{"compound": "a-InGaZnO4 cooled at a rate of 3 × 10¹² K/s", "system": "Ga atom (bonded to 4 O; 2.82 Å from the defect) at an O vacancy holding two H (charge 0; as two H on metals; the missing O was bonded to 2 In, 1 Ga and 1 Zn; nearest metals Ga at 1.7 Å, Zn at 2.0 Å, In at 2.2 Å, In at 2.6 Å and Zn at 3.3 Å)", "method": "HSE06 on r²SCAN geometries", "remark": "such values missed their lab check; a learned potential made the glass", "⁷¹Ga quadrupolar coupling constant C_Q [MHz]": -17.6}